First-principles data

- adsorbed layer of atomic oxygen on the Co/Si-terminated CoSi(100) surface, 10.3 O atoms/nm²: RPBE on rescaled rev-vdW-DF2 geometries (remark: the same calculation in rev-vdW-DF2 missed its lab check on pure metals; the clean slab may be magnetic; metastable, as a structure with a displaced host atom lies lower) reaction energy per O atom for H2O(g) → O* + H2(g), negative if exothermic 0.17 eV